We ran DFT (r2SCAN) on InTl4Br3I2 in No. 12 and found that its mean distance from Tl to its 6 nearest neighbours is 3.428 Å and its mean distance from In to its 6 nearest neighbours is 3.448 Å.
We ran v2-sregTM on InB5P6 in R3 and found that its electron effective mass is 0.34 electron masses.
When Cd4MgSeTe4 in No. 44 (same cell size and shape as MgZn4SeTe4) is calculated with B3PW91, the calculated band gap is 2.49 eV.
When PtMn5 in No. 65 is calculated with PET-OMat-S (machine-learned potential), the lowest optical phonon at the zone centre (negative if imaginary) is 55.26 cm⁻¹.
We ran HSEsol on AgSr2LiO4 in No. 123 (+1.5% uniaxial deformation along [001]) and found that its volume is 13.5 Å³ per atom.
When GaAuTe2 in No. 1 (biaxial ε∥ = +1%, (001) plane) is calculated with r2SCAN+D3(BJ) (remark: without LO-TO splitting), the highest zone-center phonon is 240 cm⁻¹.
When WTiS2Se2 in No. 8 is calculated with HISS+SOC, the calculated band gap is 0.00 eV.
When ordered ZnS0.25Se0.75 in No. 8 (biaxial ε∥ = -1%, (001) plane) is calculated with DFT (r2SCAN), the lowest optical phonon at the zone centre (negative if imaginary) is 56.22 cm⁻¹, the mean electronic relative permittivity is 6.156 and the long-wavelength refractive index (mean over directions) is 2.481.
When Au4ScHfMg2Sr2 in No. 21 is calculated with hybrid DFT (HSE06) (remark: without LO-TO splitting), the highest zone-center phonon is 273 cm⁻¹.
We ran DFT-PBEsol on Rb2TeBr4I2 in No. 12 and found that its lowest optical phonon at the zone centre (negative if imaginary) is 22.80 cm⁻¹, its mean electronic relative permittivity is 4.693 and its long-wavelength refractive index (mean over directions) is 2.166.
We ran hybrid DFT (HSE06) on Zn3CdTeSe3 in No. 6 and found that its formation energy is -0.77 eV per atom.
We ran rVV10 on In2Y2Se5S in No. 8 (-1.5% uniaxial deformation along [001]) and found that its energy relative to the unstrained cell is 1.048 meV/atom and its uniaxial stress, positive in tension is -0.770 GPa.